PBEsol run on rhodium zinc antimonide (Rh₄Zn₃Sb) [I4/mmm], point defect Zn_Sb[0], 32-atom simulation cell finished: density of states within about 0.4 eV of the Fermi level = 0.328 states/eV per atom
PBEsol run on Al₃PAsSb [P3m1], point defect Si_As (site 1 of 2), sublattice concentration 1/8 (remark: doubtful) finished: theoretical widest gap near the Fermi level = 0.347 eV
SevenNet-0 (machine-learned potential) run on WCo2Ni [I4/mmm] finished: shear modulus (Hill average) = 70.75 GPa, Young's modulus (Hill average) = 193.3 GPa, elastic constant C11 = 285.2 GPa, elastic constant C12 = 221.5 GPa, elastic constant C13 = 213.4 GPa, elastic constant C33 = 295.9 GPa
SevenNet-0+D3(BJ) (machine-learned potential) run on ordered BaZn₀.₂₅Cd₀.₇₅OS [Cm] finished: bulk modulus = 56 GPa
LDA run on intermetallic TiCuAl [P6̄m2] finished: density of states within about 0.4 eV of the Fermi level = 0.785 states/eV per atom
r2SCAN run on intermetallic Sc₄Pd₂AgGa [R3̄m], point defect Sc_Pd[0], 32-atom supercell, referenced to the pure elements finished: formation energy = 2.3 eV
HSE06 run on AgNi₂AsO₆ [R3] finished: theoretical widest gap near the Fermi level = 1.643 eV, theoretical gap between filled and empty levels = 1.643 eV, largest spin moment on one atom = 1.729 μB
PBEsol run on Hf2NiSi2 [P4/mbm] finished: lowest optical phonon at the zone centre (negative if imaginary) = 71.39 cm⁻¹
HISS run on GeSi₂O₆ [C2/c], (001)-oriented surface, 9.0-Å-thick slab finished: electron affinity = 5.1 eV
PBEsol+D3(BJ) run on ordered Cd₀.₅Hg₀.₅S₀.₂₅Te₀.₇₅ [Pmm2], point defect As_Te (site 1 of 3), sublattice concentration 1/12 (remark: doubtful: it includes the strain energy of another functional's geometry) finished: substitution energy = 1.0 eV
HSE06 run on ordered Cd₀.₂₅Hg₀.₂₅Zn₀.₅Te [Cm] finished: theoretical band gap = 1.2 eV
r²SCAN+SOC run on intermetallic Ta₄Mo₃ [P6/mmm] finished: density of states within about 0.4 eV of the Fermi level = 0.791 states/eV per atom